Computed values

* Zr diffusion within the Σ5 symmetric tilt grain boundary with (210) boundary plane and [001] tilt axis in fcc Cu: r2SCAN (remark: this method missed its lab check) migration energy of the substitutional zirconium–copper vacancy complex along [001] 1.67 eV, migration energy of the Zr interstitial or interstitialcy along [12̄0] 1.51 eV